First-principles data

| Formula | Symmetry | Case | Method | Remark | E_surf [J m-2] |
|---|---|---|---|---|---|
| Nb5W3 | R-3m | (11-20) slab | r2SCAN | - | 2.69 |
| TiNb4Mo3 | R-3m | (10-10) slab | PBEsol | - | 2.92 |
| Ta2Fe3Ge | R-3m | (10-17) slab | r2SCAN | - | 2.68 |
| monoclinic ScOF | P21/c | (111) surface | r2SCAN | - | 0.95 |
| ordered MoTe0.5S1.5 | P3m1 | (01-13) slab | r2SCAN+rVV10 | may be polar | 1.02 |
| Sr2Co2Ge2N | C2/m | (20-1) surface | r2SCAN | - | 0.61 |
| Ca3CuON2 | P4/mmm | (110) slab | r2SCAN+rVV10 | - | 0.89 |
| In4PbBi3 | I4/mcm | (101) surface | r2SCAN+rVV10 | - | 0.51 |
| AcHg6 | P4/mmm | (113) slab | r2SCAN | - | 0.50 |
| Sn5O6 | P2_1/c | (100) slab | r2SCAN+rVV10 | - | 0.21 |
| ordered Mg0.5Zn0.5Te | I-42d | (110) slab | r2SCAN+rVV10 | - | 0.45 |
| TmPd2Si | Pnma | (201) slab | r2SCAN | - | 1.52 |
| Hg8In | I4/mmm | (301) slab | r2SCAN+rVV10 | - | 0.45 |
| Sb3Te2 | P-3m1 | (0001) slab | r2SCAN+rVV10 | - | 0.21 |
| SrVS3 | Cmc2_1 | (110) slab | r2SCAN | perhaps lowered by a distortion | 0.31 |
| PbGe(BO3)2 | R-3 | (10-17) surface | r2SCAN | - | 0.59 |
| CuGa3As2Te2 | P-4m2 | (100) slab | r2SCAN+rVV10 | may be polar | 0.70 |
| Na3NdBr6 | R-3 | (2-1-16) slab | r2SCAN+rVV10 | - | 0.29 |
| Mn5Al | Cmmm | (130) slab | r2SCAN | - | 1.91 |
| ordered Mg0.4Zn0.6Se | C2 | (22-3) slab | r2SCAN | - | 0.47 |
| MgGeP2 | I-42d | (103) slab | r2SCAN | - | 0.89 |
| In3SbSe6 | P-1 | (010) slab | r2SCAN+rVV10 | - | 0.31 |
| Ti3Sn2O10 | Cmm2 | (100) slab | r2SCAN | - | 0.85 |
| Ta3Ni7 | C2/m | (11-3) slab, spin polarisation off | r2SCAN+rVV10 | - | 2.68 |
| NaCrSi2O6 | C2/c | (11-1) surface | r2SCAN+U | - | 1.30 |
| Ba4P2O | Cmce | (001) slab | r2SCAN | - | 0.51 |
| Y3VO6 | Cmc2_1 | (221) slab | r2SCAN | - | 1.05 |
| CsAu3Te3 | Pm-3n | (111) slab | r2SCAN+rVV10 | - | 0.29 |
| Cu2ZnSiSe2S2 | C2 | (210) slab | r2SCAN+rVV10 | - | 0.67 |
| Na6CaBr8 | Fm-3m | (210) slab | r2SCAN | - | 0.27 |
| SrSmCoO4 | I4mm | (001) slab, spin polarisation off | r2SCAN | may be polar | 1.08 |
| HfMoC2 | P6_3/mmc | (20-23) slab | r2SCAN | - | 2.82 |